tetragonal Ge3PtSr (#107), r2SCAN-optimized geometry
functional: PBEsol + Boltzmann transport with a constant mean free path
remark: not checked against measurements
transverse ordinary magnetoresistance Δρ/ρ_0 (three-axis mean, B × mean free path = 100 T·nm): 1.7 %
transverse ordinary magnetoresistance Δρ/ρ_0 (three-axis mean, B × mean free path = 1000 T·nm): 40 %
longitudinal orbital MR (three-axis average, field × mean free path = 100 T nm): 0.70 %
longitudinal orbital MR (three-axis average, field × mean free path = 1000 T nm): 14 %

pyrite-type gold diantimonide, r2SCAN-optimized geometry
functional: PBEsol + Boltzmann transport with a constant mean free path
remark: not checked against measurements
transverse ordinary magnetoresistance Δρ/ρ_0 (three-axis mean, B × mean free path = 100 T·nm): 2.1 %
transverse ordinary magnetoresistance Δρ/ρ_0 (three-axis mean, B × mean free path = 1000 T·nm): 43 %
longitudinal orbital MR (three-axis average, field × mean free path = 100 T nm): 1.1 %
longitudinal orbital MR (three-axis average, field × mean free path = 1000 T nm): 24 %

rutile osmium dioxide, r2SCAN-optimized geometry
functional: LAK + Boltzmann transport with a constant mean free path
remark: not checked against measurements
transverse ordinary magnetoresistance Δρ/ρ_0 (three-axis mean, B × mean free path = 100 T·nm): 1.2 %
transverse ordinary magnetoresistance Δρ/ρ_0 (three-axis mean, B × mean free path = 1000 T·nm): 31 %
longitudinal orbital MR (three-axis average, field × mean free path = 100 T nm): 1.0 %
longitudinal orbital MR (three-axis average, field × mean free path = 1000 T nm): 15 %

tetragonal GeLaRu (#129), r2SCAN-optimized geometry
functional: HSE06 + Boltzmann transport with a constant mean free path
remark: not checked against measurements
transverse ordinary magnetoresistance Δρ/ρ_0 (three-axis mean, B × mean free path = 100 T·nm): 1.0 %
transverse ordinary magnetoresistance Δρ/ρ_0 (three-axis mean, B × mean free path = 1000 T·nm): 27 %
longitudinal orbital MR (three-axis average, field × mean free path = 100 T nm): 0.82 %
longitudinal orbital MR (three-axis average, field × mean free path = 1000 T nm): 15 %

YIrGe (Pnma), r2SCAN structure, axes b < a < c
functional: HSE06 + Boltzmann transport with a constant mean free path
remark: not checked against measurements
transverse ordinary magnetoresistance Δρ/ρ_0 (three-axis mean, B × mean free path = 100 T·nm): 0.88 %
transverse ordinary magnetoresistance Δρ/ρ_0 (three-axis mean, B × mean free path = 1000 T·nm): 41 %
longitudinal orbital MR (three-axis average, field × mean free path = 100 T nm): 0.35 %
longitudinal orbital MR (three-axis average, field × mean free path = 1000 T nm): 13 %

cubic Ba4Bi3 (#220), r2SCAN-optimized geometry
functional: PBEsol + Boltzmann transport with a constant mean free path
remark: not checked against measurements; without dispersion, so weakly bound layers or chains may lie too far apart
transverse ordinary magnetoresistance Δρ/ρ_0 (three-axis mean, B × mean free path = 100 T·nm): 1.6 %
transverse ordinary magnetoresistance Δρ/ρ_0 (three-axis mean, B × mean free path = 1000 T·nm): 30 %
longitudinal orbital MR (three-axis average, field × mean free path = 100 T nm): 0.80 %
longitudinal orbital MR (three-axis average, field × mean free path = 1000 T nm): 9.4 %

trigonal Ag5O6Pb2 (#162), r2SCAN-optimized geometry
functional: r2SCAN with spin–orbit coupling + Boltzmann transport with a constant mean free path
remark: not checked against measurements
transverse ordinary magnetoresistance Δρ/ρ_0 (three-axis mean, B × mean free path = 100 T·nm): 0.14 %
transverse ordinary magnetoresistance Δρ/ρ_0 (three-axis mean, B × mean free path = 1000 T·nm): 10 %
longitudinal orbital MR (three-axis average, field × mean free path = 100 T nm): 0.008 %
longitudinal orbital MR (three-axis average, field × mean free path = 1000 T nm): 0.40 %

C49 titanium disilicide (#63), r2SCAN cell and atomic positions, with b > c > a
functional: r2SCAN + Boltzmann transport with a constant mean free path
remark: not checked against measurements
transverse ordinary magnetoresistance Δρ/ρ_0 (three-axis mean, B × mean free path = 100 T·nm): 2.4 %
transverse ordinary magnetoresistance Δρ/ρ_0 (three-axis mean, B × mean free path = 1000 T·nm): 59 %
longitudinal orbital MR (three-axis average, field × mean free path = 100 T nm): 1.6 %
longitudinal orbital MR (three-axis average, field × mean free path = 1000 T nm): 31 %

hexagonal As7Lu2Ni12 (#174), r2SCAN-optimized geometry
functional: PBEsol + Boltzmann transport with a constant mean free path
remark: not checked against measurements
transverse ordinary magnetoresistance Δρ/ρ_0 (three-axis mean, B × mean free path = 100 T·nm): 2.8 %
transverse ordinary magnetoresistance Δρ/ρ_0 (three-axis mean, B × mean free path = 1000 T·nm): 87 %
longitudinal orbital MR (three-axis average, field × mean free path = 100 T nm): 1.3 %
longitudinal orbital MR (three-axis average, field × mean free path = 1000 T nm): 24 %

orthorhombic C5Y4 (#55), r2SCAN-relaxed structure, c < a < b
functional: HSE06 + Boltzmann transport with a constant mean free path
remark: not checked against measurements
transverse ordinary magnetoresistance Δρ/ρ_0 (three-axis mean, B × mean free path = 100 T·nm): 1.1 %
transverse ordinary magnetoresistance Δρ/ρ_0 (three-axis mean, B × mean free path = 1000 T·nm): 28 %
longitudinal orbital MR (three-axis average, field × mean free path = 100 T nm): 0.56 %
longitudinal orbital MR (three-axis average, field × mean free path = 1000 T nm): 14 %

Pt3O4 (Pm-3n), r2SCAN structure
functional: r2SCAN + Boltzmann transport with a constant mean free path
remark: not checked against measurements
transverse ordinary magnetoresistance Δρ/ρ_0 (three-axis mean, B × mean free path = 100 T·nm): 1.3 %
transverse ordinary magnetoresistance Δρ/ρ_0 (three-axis mean, B × mean free path = 1000 T·nm): 32 %
longitudinal orbital MR (three-axis average, field × mean free path = 100 T nm): 0.45 %
longitudinal orbital MR (three-axis average, field × mean free path = 1000 T nm): 4.8 %

rhombohedral Au2Sr3 (#148), r2SCAN-optimized geometry
functional: r2SCAN with spin–orbit coupling + Boltzmann transport with a constant mean free path
remark: not checked against measurements
transverse ordinary magnetoresistance Δρ/ρ_0 (three-axis mean, B × mean free path = 100 T·nm): 4.4 %
transverse ordinary magnetoresistance Δρ/ρ_0 (three-axis mean, B × mean free path = 1000 T·nm): 95 %
longitudinal orbital MR (three-axis average, field × mean free path = 100 T nm): 2.2 %
longitudinal orbital MR (three-axis average, field × mean free path = 1000 T nm): 36 %